DFT results

Formula, Symmetry, Theory, Remark, Static k value
BaBiSbO6, P312, DFT (PBEsol), -, 11.2
KMgPO4, P21/c, DFT (PBEsol), -, 6.7
CsAuHgSe2, Cmme, DFT (PBEsol), -, 13.9
YMgAsO, P4/nmm, DFT (PBEsol), doubtful, 27.7